Calculated properties

- monoclinic Cu3Ga3Te4Se2 in C2: r2SCAN+rVV10 density 5.90 g/cm³, energy above competing phases 17 meV/atom, cohesive energy 3.46 eV/atom
- rhombohedral MgSO3 in R-3: r2SCAN meta-GGA density 2.94 g/cm³, energy above competing phases 76 meV/atom, cohesive energy 4.66 eV/atom